Simulation summary

| compound | space group | system | method | remark | result |
|---|---|---|---|---|---|
| C4N5S3 | P-1 | - | HSE06+D3(BJ) | - | density of states within about 0.4 eV of the Fermi level 0.152 states/eV per atom |
| TaMo15 | Pm-3m | +1% biaxial strain in the (001) plane | r2SCAN | - | density of states within about 0.4 eV of the Fermi level 0.570 states/eV per atom; mean in-plane stress, positive in tension 5.557 GPa |
| BaPb3 | R-3m | +2.25% uniaxial strain along [0001], other dimensions held | PBEsol | - | density of states within about 0.4 eV of the Fermi level 0.509 states/eV per atom; uniaxial stress, positive in tension 1.492 GPa |
| NbWZr2S8 | P3m1, no. 156 | P = 1.5 GPa | PBEsol | - | density of states within about 0.4 eV of the Fermi level 0.360 states/eV per atom |
| Hf3TiTa4Si4 | Amm2 | -3% uniaxial strain along [010] | HSE06 | - | density of states within about 0.4 eV of the Fermi level 0.347 states/eV per atom |
| Ti3VSe8 | P-3m1, no. 164 | - | r2SCAN+rVV10 | - | density of states within about 0.4 eV of the Fermi level 0.390 states/eV per atom; spin polarisation near the Fermi level 36.11 %; largest spin moment on one atom 1.396 μB |
| Mg8Pt4Pd2ZnCu | P2/m, no. 10 | - | HSE06 | - | density of states within about 0.4 eV of the Fermi level 0.299 states/eV per atom |
| Sr3CaAg8 | C2 | at 2 GPa | r2SCAN | - | density of states within about 0.4 eV of the Fermi level 0.368 states/eV per atom |
| WCoGe | Pnma | on the lattice of TiCoGe | N12 | - | density of states within about 0.4 eV of the Fermi level 0.735 states/eV per atom |
| Pd4HgO8 | R-3m | on the lattice of Pd4ZnO8 | r2SCAN | - | density of states within about 0.4 eV of the Fermi level 0.653 states/eV per atom |
| ordered CoAl0.5In0.5O4 | P-1, no. 2 | spin-restricted | r2SCAN | - | density of states within about 0.4 eV of the Fermi level 0.795 states/eV per atom; energy relative to the ferromagnetic start 404.4 meV per Co atom |
| ordered MnGa0.25Al0.75 | Pmmm, no. 47 | AFM, alternating (100) planes | MVS | - | density of states within about 0.4 eV of the Fermi level 0.434 states/eV per atom; largest spin moment on one atom 3.354 μB |
| YNi4B | P6/mmm, no. 191 | under biaxial strain of +1% in the (0001) plane, other dimensions fixed | SCAN | - | density of states within about 0.4 eV of the Fermi level 0.594 states/eV per atom |
| ordered SrNi2Mg1.5Zn1.5 | P2/m, no. 10 | - | HISS | - | density of states within about 0.4 eV of the Fermi level 0.373 states/eV per atom |
| CoPtPdCu | P4mm, no. 99 | moments aligned in the same direction | PBEsol | - | density of states within about 0.4 eV of the Fermi level 0.881 states/eV per atom; spin polarisation near the Fermi level -48.03 %; largest spin moment on one atom 1.939 μB |
| Sr3In2O4Te2 | R-3m, no. 166 | - | LDA | - | density of states within about 0.4 eV of the Fermi level 0.255 states/eV per atom |
| Sb2AsTe | P2/m, no. 10 | P2/m-ordered, unlike-pair fraction 67% | HSE06 | - | density of states within about 0.4 eV of the Fermi level 0.496 states/eV per atom |
| RbMnC3N3 | Fm-3m, no. 225 | at the lattice parameters of CsMnC3N3 | r2SCAN | - | density of states within about 0.4 eV of the Fermi level 0.213 states/eV per atom; spin polarisation near the Fermi level -100 %; largest spin moment on one atom 1.485 μB |
| Nb3SnS5Se3 | P3m1, no. 156 | P = 1.5 GPa | GFN1-xTB (tight binding) | - | density of states within about 0.4 eV of the Fermi level 0.860 states/eV per atom |
| V5W3Pd4 | I4mm, no. 107 | I4mm-ordered, unlike-pair fraction 33% | PBEsol | - | density of states within about 0.4 eV of the Fermi level 0.820 states/eV per atom; energy relative to the I4mm order with 50% unlike pairs -27.45 meV/atom |
| HfTa2W8 | C2/m, no. 12 | - | r2SCAN | - | density of states within about 0.4 eV of the Fermi level 0.502 states/eV per atom; shear modulus (Hill average) 106.0 GPa; Young's modulus (Hill average) 280.8 GPa; Poisson's ratio (Hill average) 0.325; longitudinal speed of sound in a polycrystal 4.721 km/s; transverse speed of sound in a polycrystal 2.405 km/s |
| Ba2CoAuN2 | Pmmm, no. 47 | - | PBEsol | - | density of states within about 0.4 eV of the Fermi level 0.448 states/eV per atom; largest spin moment on one atom 0.815 μB |
| ZrTaMo2S8 | Pmm2, no. 25 | (010) in-plane biaxial strain of +1% | rev-vdW-DF2 | - | density of states within about 0.4 eV of the Fermi level 0.544 states/eV per atom; energy relative to the unstrained cell 2.446 meV/atom; mean in-plane stress, positive in tension 2.158 GPa |
| Nb3WSeTe7 | R3m, no. 160 | - | OFR2 | - | density of states within about 0.4 eV of the Fermi level 0.614 states/eV per atom |
| Zr2NiSi | Pmma, no. 51 | - | r2SCAN | - | density of states within about 0.4 eV of the Fermi level 0.780 states/eV per atom |
| TiSn3S2Se4Te2 | P3m1, no. 156 | at the lattice parameters of TiMo3S2Se4Te2 | LDA | - | density of states within about 0.4 eV of the Fermi level 0.625 states/eV per atom |
| Li3MgCr2Pd18 | I4mm, no. 107 | - | r2SCAN+rVV10 | not the ground state | density of states within about 0.4 eV of the Fermi level 0.949 states/eV per atom; spin polarisation near the Fermi level 23.23 %; largest spin moment on one atom 3.435 μB |
| Nb2FeNi9 | P4/mmm, no. 123 | - | r2SCAN+rVV10 | - | density of states within about 0.4 eV of the Fermi level 1.037 states/eV per atom; spin polarisation near the Fermi level -15.70 %; largest spin moment on one atom 3.317 μB |
| Zr3In2S6 | C2/m, no. 12 | under biaxial strain of -2.25% in the (010) plane, other dimensions fixed | PBEsol | - | density of states within about 0.4 eV of the Fermi level 0.336 states/eV per atom; energy relative to the unstrained cell 8.271 meV/atom; mean in-plane stress, positive in tension -2.652 GPa |
| ordered Ti0.75Zr0.25S0.75Se1.25 | Cm, no. 8 | P = 8 GPa | rev-vdW-DF2 | doubtful: the average over energy may be far from the value at the Fermi level itself, and can even change the other way | density of states within about 0.4 eV of the Fermi level 0.309 states/eV per atom |
| PtSi | Pmmn, no. 59 | - | r2SCAN | - | density of states within about 0.4 eV of the Fermi level 0.236 states/eV per atom |
| FeNi2Ga | Fm-3m | spins parallel | LDA (VWN) | - | density of states within about 0.4 eV of the Fermi level 1.087 states/eV per atom; spin polarisation near the Fermi level -55.25 %; largest spin moment on one atom 2.651 μB |